Crystal; Symmetry; Functional; Result
tetragonal As2 Ni4 Ti1; P42/mnm; r2SCAN meta-GGA; "density 8.12 g/cm³; energy above competing phases 42 meV/atom; cohesive energy 4.58 eV/atom; states at Fermi level 0.70 per eV per atom"
Na3BO3; P-62m; r2SCAN meta-GGA; "density 2.73 g/cm³; energy above competing phases 47 meV/atom; cohesive energy 4.66 eV/atom"